When a C atom (bonded to 3 H and N; one of 6 alike) of intact adsorbed HfCp(NMe2)3 on amorphous HfO2 with a surface fluorine density of 6.7 nm⁻² (adsorbate coverage of 0.84 per nm²) is calculated with r2SCAN+rVV10 (remark: one small patch, and a learned potential made the glass; the surface is metastable, as it has a lower form), the shortest C-H bond distance is 1.09 Å, the length of the longest carbon–hydrogen bond is 1.10 Å, the length of the C–N bond is 1.47 Å and the z − z(top heavy atom of the adsorbate-free surface) is -1.0 Å.